monoclinic HfO2 [P21/c], interstitial H by HSE06 => distance from the H atom to its nearest neighbour, O (charge +1) 0.98 Å, distance from the H atom to its nearest neighbour, Hf (charge -1) 1.98 Å